Computed values

crystal & symmetry & functional & remark & result \\
\hline
CsBa2PI2 & P-6m2 & PBE+D3 & without LO-TO splitting & highest zone-center phonon frequency 217 cm-1 \\
ordered Al0.5In0.5N & P-6m2 & PBE+D3(BJ) & - & volume 17.4 Å³/atom \\